DFT results

Q: What does hybrid DFT (HSE06) give for LiTlUBr6 (P-31c)?
A: The largest sphere-integrated U moment magnitude is 1.94 Bohr magnetons.